| Compound | Case | Method | Remark | Calculated band gap [eV] |
|---|---|---|---|---|
| Sr<sub>4</sub>Ti<sub>3</sub>O<sub>10</sub> in the Ruddlesden-Popper structure | (001) film at +3% biaxial strain, space group Aea2 | DD-PBE0 on r2SCAN+rVV10 geometries | not checked against measurements; the Ruddlesden-Popper cell can't hold tilts that may lower it | 3.99 |